compound, symmetry, functional, result
lithium orthovanadate, I-42m, PBEsol, rigidity modulus 36 GPa; Young modulus 92 GPa
LaPdZn, Pnma, r2SCAN, bulk modulus K 78 GPa